Simulation summary

Crystal & System & Method & Wiberg bond index of the Al–P bond to the leaving group & IAO charge on the central Al atom [e] & IAO-derived partial atomic charge on the P being displaced [e] & Wiberg index of the developing Al···Cl bond \\
\hline
the second transition state in the aqueous cleavage of the Al-P bond of AlCl2(H2O)-PH2 (a cluster model of AlP) by HCl & 3 further explicit waters, etchant at 1 mol/L, its parts already together, a path on which the metal first binds the new group; at this point: Al-Cl forms & ωB97M-V/SMD//B3LYP-D4 & 0.53 & 1.03 & 0.25 & 0.17 \\